First-principles data

| formula | symmetry | case | method | result |
|---|---|---|---|---|
| OsSbS | P2_1/c | - | GGA-PBEsol | cell volume per atom 18.4 Å³/atom |
| Hf2RuRh | Fm-3m | at the lattice parameters of Ti2RuRh | SCAN | DOS near E_F (about ±0.2 eV) 0.599 states/eV per atom; Fermi velocity averaged over the Fermi surface 5.307 10⁵ m/s |
| BaSrNb2O6 | Fm-3m | pressurized to 2.5 GPa | GGA-PBEsol | lowest zone-centre optic mode frequency (negative when imaginary) 72.38 1/cm |
| KRbLaYTe4 | P2/m | (001) in-plane biaxial strain of -0.8% | LDA | calculated minimum direct energy gap 1.304 eV |